First-principles data

Within PBEsol at r2SCAN's lattice, Cl on C's site next to P on Si's site in 4H-SiC (space group P63mc) (4H polytype, charge +2, Cs symmetry) is found to have a mean distance from P to 3 C neighbours (for the defect's P) of 1.802 Å.